| Formula | Space group | Case | Functional | Remark | Surface energy [J/m2] | experiment |
|---|---|---|---|---|---|---|
| BiGeAsO6 | No. 149 | (0001) slab | r²SCAN | - | 0.8 | - |
| MnOs2Al3Ge2 | No. 123 | (110) slab | r²SCAN | - | 1.6 | - |
| MgB2C2 | Pnnm | (010) surface | r²SCAN | may be polar | 1.8 | - |
| scheelite-type PWO | - | (101) slab | r2SCAN+U | - | 0.3 | - |
| Cs2VSe3 | No. 12 | (001) slab | r²SCAN | - | 0.2 | - |
| LuTiTaO6 | P21/c | (131) surface | r²SCAN | - | 1.3 | - |
| GaP | P63/mmc | (20-21) surface | r²SCAN | - | 0.1 | GaP (F-43m): surface energy 2 J/m² (single crystal, (111) face, indentation bend fracture) |
| Cs4Te2Se3S | No. 6 | (010) slab | r2SCAN+rVV10 | - | 0.4 | - |
| Ga4Al6BiSb7As2 | No. 1 | (12-3) slab | r²SCAN | - | 0.6 | - |
| Y4Si3 | No. 220 | (321) slab | r²SCAN | - | 1.3 | - |
| K2GeTe4 | No. 62 | (101) slab | r²SCAN | - | 0.2 | - |
| GdYH2O2 | No. 115 | (112) slab | r²SCAN | - | 1.1 | - |